Simulation summary

Formula  Space group  Method  Average volume per atom [Å3/atom]
intermetallic VMo4Al  C2/m  DFT-r2SCAN  15.1
C3 Mn1 S6 Ta6  C2/m  DFT-r2SCAN  15.7
Ag1 Bi2 Sb1 Te4  P2/m  r2SCAN+rVV10  30.4
silver indium hafnium sulfide AgInHfS4  Imma  DFT-r2SCAN  22.5
cesium mercury chloride Cs3Hg2Cl7  I4/mmm  r2SCAN+rVV10  31.9
Sc3NiSi3  C2/m  DFT-r2SCAN  16.7
CrTi2(PO4)3  C2/c  r2SCAN+U  12.4
As3 O1 Sr6  Cmc2_1  r2SCAN+rVV10  32.6
intermetallic AgIn5Ga2  Cmcm  DFT-r2SCAN  23.4
O8 P2 Pa1 Rb2  P-3  DFT-r2SCAN  18.6
Cs10 Po4 S1  I4/m  r2SCAN+rVV10  57.4
cobalt platinum neptunium oxide CoPtNpO6  P-31c  r2SCAN+U  11.8
ScRhAl  P-62m  DFT-r2SCAN  17.0
Sr2Rh3PdAs4  P-4m2  DFT-r2SCAN  19.1
potassium silver plutonium chloride KAgPuCl6  P-31c  r2SCAN+U  31.5
Sr2EuMoO6  P21/c  DFT-r2SCAN  14.4